Simulation summary

[DFT (r2SCAN)] BNb2 (space group R-3m): average volume per atom = 14 Å³ per atom
[DFT (r2SCAN)] Al3As2B2P3 (space group R3m): theoretical bandgap = 0.8 eV